zirconium(III) nitride (ZrN) (space group Fm-3m), silicon impurity atoms dissolved, chemical potentials bounded by the elemental phases or spontaneous vacancy formation, competing compounds not considered by r²SCAN (remark: this method missed its lab check) → activation energy for Zr-vacancy-mediated diffusion at equilibrium under Zr-rich conditions, referenced to the most stable site 7.98 eV, equilibrium activation energy for diffusion by the N vacancy mechanism, relative to its most stable site (Zr-rich limit) 3.18 eV, equilibrium activation energy for diffusion by the Zr vacancy mechanism, relative to its most stable site (N-rich limit) 3.28 eV, activation energy for N-vacancy-mediated diffusion at equilibrium under N-rich conditions, referenced to the most stable site 7.35 eV